Simulation summary

GaSb-I, Mo dopant on a Ga site | r2SCAN+rVV10 with HSE06 band edges (remark: an unsure finite-size correction) | zero-phonon line for electron capture in charge state +1 0.50 eV | lattice reorganization energy λ (e⁻ capture, initial q = +1) 0.17 eV | ⟨ħω⟩ (e⁻ capture, initial q = +1) 16 meV | Huang–Rhys factor S (lower bound, electron capture, q = +1) 11.1 | classical barrier for nonradiative electron capture in the +1 charge state 0.15 eV | PL FWHM (300 K, electron capture, initial charge +1) 0.23 eV
O vacancy at the 180° domain wall on (10-10) in wurtzite ZnO, zigzag inversion domain wall IDB*, defect charge +2, one defect in every 201 Å² of wall plane | LDA on r2SCAN+rVV10 geometries (remark: not checked against measurements; uncorrected for its images' field, which can attract the wall) | energy of attraction between the defect and the domain wall (negative if they repel) 0.287 eV | absolute value of the defect energy difference between the two domains 0.002 eV